Crystal  Space group  Method  Lowest optical phonon at the zone centre (negative if imaginary) [cm⁻¹]
cubic Ca3InN (calcium indium nitride)  Pm-3m, no. 221  rev-vdW-DF2  109.0